Simulation summary

Calculations on Au1 Mg1 Y2 (space group P4/mmm, tetragonal) with MACE-MPA-0 (machine-learned potential) yield an elastic constant C44 of 32.80 GPa, a Poisson's ratio (Hill average) of 0.298, a longitudinal speed of sound in a polycrystal of 3.615 km/s, a transverse speed of sound in a polycrystal of 1.939 km/s and an elastic Debye temperature of 219.4 K.
Calculations on La1 Lu1 Mg3 Sc1 (space group I4/mmm, tetragonal) with MACE-MPA-0 (machine-learned potential) yield an elastic constant C44 of 37.10 GPa, a Poisson's ratio (Hill average) of 0.274, a longitudinal speed of sound in a polycrystal of 3.947 km/s, a transverse speed of sound in a polycrystal of 2.203 km/s and an elastic Debye temperature of 244.4 K.
With PET-OMAD-S (machine-learned potential), we obtain for H6 Rh1 Sc1 (space group R-3m, rhombohedral) an elastic constant C44 of 32.12 GPa, a Poisson's ratio (Hill average) of 0.214, a longitudinal speed of sound in a polycrystal of 6.154 km/s, a transverse speed of sound in a polycrystal of 3.714 km/s and an elastic Debye temperature of 635.5 K.
Calculations on Au2 Sc1 Ti1 (space group P4/mmm, tetragonal) with PET-OMat-S (machine-learned potential) yield an elastic constant C44 of 46.98 GPa, a Poisson's ratio (Hill average) of 0.394, a longitudinal speed of sound in a polycrystal of 3.761 km/s, a transverse speed of sound in a polycrystal of 1.576 km/s and an elastic Debye temperature of 200.3 K.
Calculations on Ba1 Se2 Zr1 (space group P6$_{3}$/mmc, hexagonal) with SevenNet-l3i5 (machine-learned potential) yield an elastic constant C44 of 44.57 GPa, a Poisson's ratio (Hill average) of 0.267, a longitudinal speed of sound in a polycrystal of 3.986 km/s, a transverse speed of sound in a polycrystal of 2.248 km/s and an elastic Debye temperature of 249.2 K.
With SevenNet-l3i5 (machine-learned potential), we obtain for B2 Co2 Ta1 (space group I4/mmm, tetragonal) an elastic constant C44 of 108.2 GPa, a Poisson's ratio (Hill average) of 0.339, a longitudinal speed of sound in a polycrystal of 6.326 km/s, a transverse speed of sound in a polycrystal of 3.126 km/s and an elastic Debye temperature of 489.3 K.
Calculations on Br1 Cl2 Cs1 (space group P6$_{3}$/mmc, hexagonal) with PBEsol+D4 yield an elastic constant C44 of -0.95 GPa.
Calculations on Ba3Mg2Zn (space group P4/mmm) with PET-OMAD-S (machine-learned potential) yield an elastic constant C44 of 16.43 GPa, a Poisson's ratio (Hill average) of 0.234, a longitudinal speed of sound in a polycrystal of 2.943 km/s, a transverse speed of sound in a polycrystal of 1.733 km/s and an elastic Debye temperature of 172.4 K.